GeSiN2O (Cc) by MACE-MPA-0 (machine-learned potential) -> formation energy -1.19 eV/atom